Task: estimate the v2-sregTM result for orthorhombic CdCoF$_{5}$ (space group Immm).
Answer: calculated band-gap energy 0.36 eV